Simulation summary

With hybrid DFT (HSE06), we obtain for Ag2HgSnTe4 (silver mercury tin telluride) (I-4) a calculated least direct gap of 0.50 eV.

Calculations on RhPS (P213) with hybrid DFT (HSE06) yield a calculated least direct gap of 2.49 eV.

With hybrid DFT (HSE06), we obtain for NaRuIrO6 (P312) a calculated least direct gap of 1.61 eV and a density of 5.82 g/cm³.

Calculations on Cs3Sb2F9 (P-3m1) with hybrid DFT (HSE06) yield a calculated least direct gap of 4.06 eV.

Calculations on K2CuNbSe4 (Fddd) with hybrid DFT (HSE06) yield a calculated least direct gap of 2.68 eV.

Calculations on Al2BO3F3 (R32) with hybrid DFT (HSE06) yield a calculated least direct gap of 7.11 eV.

With hybrid DFT (HSE06), we obtain for RbGaH2 (Pnma) a calculated least direct gap of 1.85 eV, a density of 3.18 g/cm³ and an energy above competing phases of -32 meV/atom.

With hybrid DFT (HSE06), we obtain for SrCaZn4N4 (strontium calcium zinc nitride) (P-3m1) a calculated least direct gap of 1.77 eV.